Cl_O in low-density a-InGaZnO4 (5.53 g/cm³), fourfold-coordinated O site, originally 1.86 Å from Ga, 1.94 Å from Zn, 2.32 and 2.40 Å from two In / r2SCAN meta-GGA (remark: a learned potential made the glass; not checked against measurements; one site in one model; a lower form of another sort isn't counted) / reaction energy ΔE for V_O (charge 0) + ½Cl2 → filled site (charge +1) with EF at the conduction band minimum (negative if favourable): -2.03 eV / reaction energy ΔE for V_O (charge +2) + ½Cl2 → filled site (charge +1) with EF at the conduction band minimum (negative if favourable): -1.71 eV